Calculated properties

Q: What does HSE06-D3(BJ)//r2SCAN+rVV10 give for the reaction La-O-H* + TiCl4 → La-O-TiCl3* + HCl (next cycle's ligand exchange; following O-H* + LaCp3 → O-La(C5H5)2* + CpH and then O-La(C5H5)2* + H2O → O-La(C5H5)(OH)* + CpH and then O-La(C5H5)(OH)* + H2O → O-La(OH)2* + CpH; the grafted La is bonded to two O and two OH of the surface) on SiO2(101) (α-cristobalite, 4.9 single silanols/nm²) (1.63 nm² surface cell) (remark: the starting surface has a lower form)?
A: The E_LUMO − E_vac of the slab after reaction, with any gaseous byproduct removed is -3.38 eV.

Task: estimate the PBEsol at r2SCAN's lattice result for a magnesium dopant on an aluminum site adjacent to a hydrogen interstitial in theta-aluminum(III) oxide (C1 geometry, q = 0).
Answer: d(H–O) at the defect 1.020 Å and H...O separation between the hydrogen of the defect and the closest acceptor it points towards 1.655 Å

Q: What does r2SCAN give for Ir on Ga's site in CuAu-I ordered InGaAs2 (P-4m2) (an ordered alloy, in its lowest form at each charge) (remark: the spin is unsure; not checked against measurements)?
A: The (1+/0) donor level above the valence band is 0.29 eV, the rate of change with pressure of ET − EV for the (+1/0) level is -7 meV/GPa and the pressure coefficient of EC − ε(+1/0) is 103 meV/GPa.

Task: estimate the r2SCAN result for a sulfur interstitial in Mo3Si (trimolybdenum silicide) (#223) (sulfur in its most stable position, adjacent to 1 Si and 4 Mo, with off-site displacement of host Si).
Answer: smallest ħω of the three localized S modes in a rigid host lattice 38 meV, S vibrational energy ħω (middle of three modes, frozen host lattice) 50 meV and ħω_max of the three S modes (fixed host) 67 meV

Q: What does HSE06 give for interstitial H near the interface of SiO2 on Ge(001) (1.0 Å into the amorphous SiO2 from interface 2, bonded to 1 O at charge +1, bonded to 1 Ge at charge -1) (remark: one site in one model; one charge is only metastable; the H stays a proton, with its electrons on the stack's own atoms; this method missed its lab check)?
A: The Et − Ev (+1/0), Ge is 0.83 eV, the trap level depth Ec − Et for the +1/0 transition, relative to Ec of germanium is -0.17 eV, the E(+1/0) − EV, with EV of amorphous SiO2 is 4.57 eV and the EC − Et (+1/0, a-SiO2) is 2.90 eV.

Q: What does LDA on r2SCAN+rVV10 geometries give for a freestanding HfO2 membrane with (101) faces and 8 cation layers, derived from the centrosymmetric Pbcn polymorph (H2O adsorbed on both surfaces at 2 per 41 Å² each, indexed to lattice parameters 4.9, 5.7 and 5.2 Å) (remark: not checked against measurements; sensitive to the arrangement of H)?
A: The magnitude of the vacuum-level offset between the two faces is 0.00 eV.

Task: estimate the PBEsol result for the band of the C-C stretch of CH3 bonded to C (mixed with the N-C stretch of CH2 bonded to C and N; the lower in wavenumber of 2 such; 2 modes per cell) at the reacting site after the step N-H* + Hf(NEtMe)4 → N-Hf(NEtMe)3* + HNEtMe on Si(100)-(2×1) with 0.5 ML NH2 and 0.5 ML H (one of each on every dimer, NH2 all on one side of the row) (1.2 nm² supercell) (remark: the product may have lower forms).
Answer: average length of the stretching bonds 1.526 Å

Q: What does binary-encounter-Bethe (BEB) theory on G0W0 levels//ωB97X-D3(BJ) give for gaseous GeCpMe3 (name: (cyclopentadienyl)trimethylgermane) (remark: not checked against measurements)?
A: The rate coefficient for ionization by electron impact (Maxwell–Boltzmann distribution, k_BT_e = 2 eV) is 9.1e-16 m³/s, the rate coefficient for ionization by electron impact (Maxwell–Boltzmann distribution, k_BT_e = 3 eV) is 6.5e-15 m³/s, the rate coefficient for ionization by electron impact (Maxwell–Boltzmann distribution, k_BT_e = 5 eV) is 3.9e-14 m³/s and the rate coefficient for ionization by electron impact (Maxwell–Boltzmann distribution, k_BT_e = 10 eV) is 1.9e-13 m³/s.

Task: estimate the HSE06 ΔSCF on r2SCAN+rVV10 geometries result for a surface Ge atom (bonded to 3 Ge, and to Zr of the adsorbate; 0.3 Å above the adsorbate-free surface's top heavy atom) beside the adsorbed product of the step Ge-H* + ZrCp(NMe2)3 → Ge-Zr(C5H5)(NMe2)2* + HNMe2 on Ge(100)-(2×1), with one H on each dimer atom (coverage 0.78 per nm²) (remark: its lab check passed, but had no case like this; a 3p hole stands in for the 3d one; the product may have lower forms).
Answer: Ge 3d5/2 core-level binding energy (CLBE, from the surface's pre-adsorption vacuum level, aligned to one measured peak) 33.34 eV and ΔBE(Ge 3d5/2) vs. the substrate peak -0.37 eV

Task: estimate the r2SCAN result for an O atom (bonded to 3 Ga; 2.59 Å from the defect) at an O vacancy holding one H (charge +1; as H on metal; the missing O was bonded to 2 Ga and 1 Zn; nearest metals Ga at 1.7 Å, Ga at 2.2 Å, Zn at 2.7 Å, Ga at 2.9 Å and Ga at 3.5 Å) in amorphous In-Ga-Zn oxide (In:Ga:Zn = 1:4:1) (remark: not checked against measurements; a learned potential made the glass; without the cell's charged background, about 0.2 eV higher per unit of positive charge; with the core hole its sign may differ).
Answer: O 1s BE shift (initial state only) vs. mean O BE of the defect-free film 0.19 eV and O 1s binding energy shift in the initial-state approximation, relative to the same atom without the defect 0.37 eV

Task: estimate the r2SCAN result for an O atom (bonded to 3 In; 3.78 Å from the defect) at an O vacancy (charge +2; the missing O was bonded to 4 In; nearest metals In at 2.4 Å, In at 2.4 Å, In at 2.5 Å, In at 2.6 Å and Zn at 3.7 Å) in In-Zn-O in the amorphous phase (In:Zn at. ratio 5:1) (remark: such values missed their lab check; a learned potential made the glass).
Answer: ¹⁷O QCC (C_Q) 4.53 MHz and quadrupole asymmetry parameter η 0.44

Task: estimate the PBE0-D3(BJ)/SMD//B3LYP-D4 with no outer waters and a literature proton hydration energy result for the acid dissociation [Co(C3H2O4)(H2O)4]⁺ ⇌ [Co(C3H2O4)(OH)(H2O)3] + H⁺ in water (ligand, in any protonation state: malonate) (remark: the same calculation in ωB97M-V/SMD missed its lab check; the method's mean absolute error on like measurements is 4.1 log units).
Answer: pKa value at 25 °C 3.6

Q: What does B2GP-PLYP-D3(BJ)//ωB97X-D3(BJ) give for gaseous Co(NH2)(iPr-amd) (name: amido(N,N'-diisopropylacetamidinato)cobalt) (remark: not checked against measurements; not a one-electron transition, so may not be a spectrum's first strong band)?
A: The ionisation energy (vertical) is 7.46 eV.

Q: What does r2SCAN+rVV10 give for gallium-doped ZrO2, antipolar orthorhombic phase (Pbca), 6.25% of cation sites doped, 1.56% of oxygen sites vacant as compensation (epitaxial constraint: polar phase (111), biaxial strain +1%, orientation of lowest energy for this phase, 1 SQS, Zr30Ga2O63)?
A: The effective coordination number (ECN) of Ga is 4.9, the mean interatomic distance from Ga to its bonded neighbors is 1.973 Å, the effective coordination number (ECN) of Zr is 6.7, the mean interatomic distance from Zr to its bonded neighbors is 2.151 Å, the effective coordination number (ECN) of O is 3.4 and the mean interatomic distance from O to its bonded neighbors is 2.137 Å.

Q: What does rev-vdW-DF2 give for C2H5 adsorbed on the Ru(0001) surface precovered with 2.9 × 10^14 PF3/cm² (1.02 nm² surface supercell) (remark: this method missed its lab check on clean surfaces)?
A: The formation energy relative to CH4(g) and H2(g) is 0.69 eV and the ΔΔE_ads vs. clean surface (positive = weaker binding) is -0.05 eV.

Task: estimate the r2SCAN+rVV10 result for the reaction Si-O + H2S → Si-SH + H-O of one molecule with one Si-O bond in OH-containing amorphous SiO2 (OH/Si molar ratio 1/6, cell composition Si36O75H6) (in the product, at one 1.61 Å Si–O bond picked for a low product, with the attacked Si bonded to 4 O, and the leaving O to 2 Si at 141° to the bond) (remark: the glass is a bond-switching model).
Answer: Si(attacked)–O(leaving) distance 3.11 Å, distance from the molecule-derived S to the attacked Si site 2.12 Å, internuclear distance r from the transferred H to the S of the attacking molecule 3.09 Å and distance between the leaving-group oxygen and the transferring hydrogen 0.98 Å

Q: What does HSE06+rVV10 on r2SCAN+rVV10 geometries give for one Pb atom on free-standing monolayer 1H-WS2 with O in place of one S of the upper face (remark: the same calculation in r2SCAN+rVV10 missed its lab check)?
A: The E_ads at the most favorable site, referenced to the isolated atom, positive for binding is 1.00 eV, the ETS − E_free atom for penetration through the sheet is 6.39 eV, the lowest-energy-site energy with respect to an adatom on the pristine monolayer is -0.05 eV and the ETS for penetration vs. adatom on the pristine sheet is 7.33 eV.

Task: estimate the HSE06 result for interstitial Si near the interface of Si4O5N2 on Si(001) (1.6 Å into the Si from interface 1, bonded to 1 N + 1 O + 1 Si at charge +2, bonded to 2 Si at charge -1) (remark: one site in one model; one charge is only metastable; the defect moves or rebonds away from this site; its depth differs with its charge; this method missed its lab check; includes rebonding).
Answer: vertical charge transition level above the Si VBM (charge -1 → 0) 1.01 eV, relaxation energy after the vertical transition from charge -1 to 0 1.07 eV and mass-weighted displacement ΔQ between charge states 0 and -1 18.4 amu^½ Å

Q: What does r2SCAN on r2SCAN+rVV10 geometries give for one NH3 molecule in a-GeO2 (at one cell's bottleneck, in a ring of 7 Ge and 7 O atoms, centred 1.79 Å from the nearest atom of the undisturbed glass, closest contact H to O 1.69 Å) (remark: not checked against measurements; a learned potential made the glass; a lower path may be missing)?
A: The activation energy for permeation, from the gas phase to the top of the easiest path through the glass is 0.42 eV and the activation energy for diffusion, from the most stable site to the top of the easiest path through the glass is 1.39 eV.

Task: estimate the rev-vdW-DF2 result for scission of surface-bound HCOOH into surface-bound HCO and OH on Rh(211) predosed with Cl to 5.6 atoms/nm² (1.07 nm² surface supercell) (remark: not checked against measurements).
Answer: surface reaction energy ΔE, each adsorbate in its own cell 0.32 eV

Q: What does transition-state theory with Eckart tunneling on r2SCAN-D4//ωB97X-D3(BJ) give for the gas-phase abstraction Al(CH3)2Cl + Br → Al(CH2)(CH3)Cl + HBr (remark: the pair may be trapped as a complex)?
A: The log10 rate constant (cm3 molecule-1 s-1, 100 °C, high-P limit) is -13.3, the log10 rate constant (cm3 molecule-1 s-1, 200 °C, high-P limit) is -12.8, the log10 rate constant (cm3 molecule-1 s-1, 300 °C, high-P limit) is -12.4 and the log10 rate constant (cm3 molecule-1 s-1, 400 °C, high-P limit) is -12.2.

Q: What does r2SCAN+rVV10//rev-vdW-DF2 give for SiC(CH3)(NCH3)2(ads) on Ni(111) (remark: the same calculation in rev-vdW-DF2 missed its lab check; some starts fell apart, so it may be short-lived)?
A: The energy of formation from CH4(g), NH3(g), SiH4(g) and H2(g) is 4.50 eV.

Q: What does binary-encounter-Bethe (BEB) theory on G0W0 levels//ωB97X-D3(BJ) give for gaseous TeO3 (name: tellurium trioxide) (remark: this method missed its lab check)?
A: The σ_max (total electron-impact ionization) is 8.40 Å².

Q: What does PBEsol ΔSCF on r2SCAN+rVV10 geometries give for a Cl atom (in Cl4Mo; bonded to Mo, and to Pd of the surface; one of 4 alike) of the adsorbed product of the step MoCl5 → MoCl4* + Cl* on bare Pd(111) (coverage 0.95 per nm²) (remark: its lab check passed, but had no case like this; may be in another magnetic state; the product may have lower forms)?
A: The Cl 2p3/2 binding energy (referenced to the Fermi level, calibrated to one measured line) is 198.03 eV.